Calculated properties

Task: estimate the DFT-PBEsol result for V3Pt5 (P2/m) (on the lattice of Mn3Pt5).
Answer: electronic density of states near the Fermi level (within about 0.4 eV) 1.167 states/eV per atom

Task: estimate the r2SCAN+D3(BJ) result for ordered Hf0.75Ti0.25Se2 (R-3m) (under 4.5 GPa pressure).
Answer: electronic density of states near the Fermi level (within about 0.4 eV) 0.130 states/eV per atom

Q: What does hybrid DFT (HSE06) give for Cu4PdAg3Hf4 (Pmm2)?
A: The electronic density of states near the Fermi level (within about 0.4 eV) is 0.328 states/eV per atom.

Q: What does DFT (r2SCAN) give for HgMnTe2 (R-3m) (FM configuration)?
A: The electronic density of states near the Fermi level (within about 0.4 eV) is 0.431 states/eV per atom, the electron spin polarization in an energy window around E_F is 41.49 % and the maximum spin magnetic moment on a single atom is 3.847 μB.

Q: What does DFT-PBEsol give for Nb5TaN6 (Amm2)?
A: The electronic density of states near the Fermi level (within about 0.4 eV) is 0.151 states/eV per atom.

Task: estimate the r2SCAN+D3(BJ) result for Hf4ZrS9Te (P3m1) (-1% biaxial strain in the (0001) plane).
Answer: electronic density of states near the Fermi level (within about 0.4 eV) 0.161 states/eV per atom, elastic strain energy 2.424 meV/atom and mean in-plane stress σ_∥ (positive = tensile) -1.599 GPa

Q: What does DFT (r2SCAN) give for GaSb (Pa-3)?
A: The electronic density of states near the Fermi level (within about 0.4 eV) is 0.135 states/eV per atom.

Q: What does DFT (r2SCAN) give for Pd2RhNiMg4Sb4 (I222)?
A: The electronic density of states near the Fermi level (within about 0.4 eV) is 0.480 states/eV per atom.

Q: What does DFT-PBEsol give for Ta6ZrC7 (C2/m) (+2% isotropic strain within the (001) plane)?
A: The electronic density of states near the Fermi level (within about 0.4 eV) is 0.306 states/eV per atom, the elastic strain energy is 17.64 meV/atom and the mean in-plane stress σ_∥ (positive = tensile) is 12.24 GPa.

Task: estimate the BEEF-vdW result for Co7Al2Ru3 (P3m1).
Answer: electronic density of states near the Fermi level (within about 0.4 eV) 1.115 states/eV per atom, electron spin polarization in an energy window around E_F -22.10 % and maximum spin magnetic moment on a single atom 1.694 μB

Q: What does DFT-PBEsol give for AuSn3Nb8C4 (Imm2) (under 3 GPa pressure)?
A: The electronic density of states near the Fermi level (within about 0.4 eV) is 0.492 states/eV per atom.

Q: What does TASK give for Sn2AuAgPd4 (P4/nmm)?
A: The electronic density of states near the Fermi level (within about 0.4 eV) is 0.360 states/eV per atom.

Q: What does DFT (r2SCAN) give for Al8Ru2Ni3Rh3 (P4/mmm) (P4/mmm-ordered, unlike-pair fraction 67%)?
A: The electronic density of states near the Fermi level (within about 0.4 eV) is 0.360 states/eV per atom and the ΔE relative to the P4/mmm ordered structure (50% unlike pairs) is 12.41 meV/atom.

Task: estimate the SCAN+rVV10 result for Zr5Se6Te4 (P-3m1).
Answer: electronic density of states near the Fermi level (within about 0.4 eV) 0.235 states/eV per atom

Q: What does DFT-PBEsol give for ordered YNi4Si0.5Ge0.5 (Immm) (+1% isotropic strain within the (001) plane)?
A: The electronic density of states near the Fermi level (within about 0.4 eV) is 0.650 states/eV per atom, the elastic strain energy is 2.468 meV/atom and the mean in-plane stress σ_∥ (positive = tensile) is 2.892 GPa.

Q: What does DFT (r2SCAN) give for In4YLaCa2Si4 (C2/m)?
A: The electronic density of states near the Fermi level (within about 0.4 eV) is 0.350 states/eV per atom.